HSE run on Pt3TeSSe4, sheet (remark: doubtful) finished: electron affinity = 4.48 eV
GGA-PBEsol run on InGaN2 in Cm, (010) slab, film thickness 8.4 Å finished: electron affinity = 4.74 eV
rSCAN run on 3R-tungsten(IV) sulfide, sheet, 2 ML (remark: doubtful) finished: electron affinity = 3.95 eV
DFT-LDA run on InBP2 in R3m, (11-20) slab, film thickness 9.1 Å finished: electron affinity = 4.74 eV
GGA-PBEsol run on red copper oxide (Cu2O) in Pn-3m, (111) slab, film thickness 9.8 Å finished: electron affinity = 4.28 eV; vs experiment: Cu2O (cuprite, Pn-3m): electron affinity = 3.1 eV (300 K, approximate)
r²SCAN run on Ga3AlP2As2 in R3m, (11-20) surface, 9.8 Å film finished: electron affinity = 4.37 eV
GGA-PBEsol run on LiAg3Cl4 in C2/m, (100) surface, 6.4 Å film finished: electron affinity = 3.97 eV
GGA-PBE run on SiGe in P-6m2, (11-20) slab, H-terminated 9.8 Å slab finished: electron affinity = 3.33 eV
DFT-LDA run on BiInSb2Te6 in Cm, sheet, 2 ML (remark: doubtful) finished: electron affinity = 4.59 eV
HSE run on BaBiO2Cl in Cmcm, (100) slab, film thickness 11.6 Å finished: electron affinity = 3.72 eV
HSE06@PBE run on ilmenite-type LiNbO3 in R-3, (11-20) surface, 7.8 Å film finished: electron affinity = 2.48 eV; vs experiment: LiNbO3 (R3c): electron affinity = 1.5 eV
GGA-PBEsol run on C in R-3, (10-11) surface, 10.2 Å film, hydrogen-capped finished: electron affinity = 1.01 eV
DFT-LDA run on Ge2SiN4 in P21/m, (010) surface, 7.5 Å film finished: electron affinity = 5.18 eV
PBE+D3 run on LiSi2N3 in Cmc21, (110) slab, film thickness 9.1 Å finished: electron affinity = 1.83 eV
GGA-PBEsol run on chalcopyrite CGSe in I-42d, (110) slab, film thickness 3.9 Å finished: electron affinity = 3.73 eV; vs experiment: CuGaSe2 (I-42d): electron affinity = 4 eV
DFT-LDA run on InGaSe2 in P-3m1, sheet, layer count 1 (remark: doubtful) finished: electron affinity = 4.77 eV